DFT results

| compound | symmetry | theory | result |
|---|---|---|---|
| LiAcPt2In | I-4m2 | DFT (r2SCAN) | V_zz(Li) 0.01 ×10²¹ V/m²; V_zz(Ac) 19.8 ×10²¹ V/m²; electric field gradient asymmetry η at the actinium nucleus 0.00; V_zz(In) -3.48 ×10²¹ V/m²; electric field gradient asymmetry η at the indium nucleus 0.00; magnitude of e²qQ/h at the In site 65.0 MHz |
| CsBa₂YBr₈ | P2/m, monoclinic | r2SCAN+rVV10 | theoretical E_g^dir 4.27 eV |
| Ba₂Ag₂USe₅ | C2/m, monoclinic | r2SCAN+rVV10 | cell volume per atom 28.1 Å3/atom |
| filled skutterudite CaRu₄As₁₂ | - | DFT (r2SCAN) | occupation n_4d per Ru atom 7.5; DOS-weighted average of E − E_F over occupied Ru 4d states -1.90 eV; occupation n_4s per As atom 1.7; DOS-weighted average of E − E_F over occupied As 4s states -10.65 eV; occupation n_4p per As atom 3.3; DOS-weighted average of E − E_F over occupied As 4p states -3.12 eV |
| Ag₃PSe₄ | P4̄3n, cubic | DFT (r2SCAN) | electron effective mass m* 0.17 m0 |
| C₁₁H₁₂OS₂ | P1̄, triclinic | hybrid DFT (HSE06) | theoretical bandgap 2.93 eV |
| YCrMoO₆ | P3̄1c, trigonal | r2SCAN+U | mean Y Bader volume 12.8 Å^3; mean Cr Bader volume 7.6 Å^3; mean Mo Bader volume 8.3 Å^3; mean O Bader volume 13.4 Å^3 |
| Ni₂CuGa | Fm3̄m, cubic | DFT (r2SCAN) | DOS(E_F) 0.60 per eV per atom |
| Cr₂Ni₃Rh₃ | Pmmm, orthorhombic | DFT (r2SCAN) | nearest-neighbour Ni–Ni distance 2.56 Å; shortest Cr–Rh distance 2.57 Å; shortest Ni–Rh distance 2.58 Å |
| NdMgNi₄H₇ | F4̄3m, cubic | DFT (r2SCAN) | occupation n_5d per Nd atom 2.3; DOS-weighted average of E − E_F over occupied Nd 5d states -3.85 eV; occupation n_3d per Ni atom 8.9; DOS-weighted average of E − E_F over occupied Ni 3d states -2.18 eV; occupation n_1s per H atom 1.3; DOS-weighted average of E − E_F over occupied H 1s states -7.04 eV |
| Cu2HfTeSe2 | C2/m | r2SCAN shifted to the HSE06 gap | refractive index n at 589 nm for polarisation normal to (100) 3.44; refractive index n along [010] at λ = 589 nm 3.56; refractive index for 589 nm light polarised parallel to the c-axis 3.74 |
| BaSr₃Pd₂O₄F₄ | P4mm, tetragonal | DFT (r2SCAN) | occupation n_2p per F atom 5.8; DOS-weighted average of E − E_F over occupied F 2p states -4.47 eV |
| Ba₂FeSe₃ | Pnma, orthorhombic | r2SCAN+rVV10 | cell volume per atom 29.4 Å3/atom |
| LuVO₄ | Cmcm, orthorhombic | DFT (r2SCAN) | average Bader charge of Lu 2.29 e; average Bader charge of V 2.28 e; average Bader charge of O -1.14 e |
| Ni₅Rh₂Pt₅ | C2/m, monoclinic | DFT (r2SCAN) | D(E_F) with spin-orbit interaction 0.97 per eV per atom; spin-orbit-corrected cohesive energy E_coh 5.00 eV per atom |
| YZr₇ | Fm3̄m, cubic | DFT (r2SCAN) | shortest Y–Zr distance 3.24 Å; nearest-neighbour Zr–Zr distance 3.24 Å |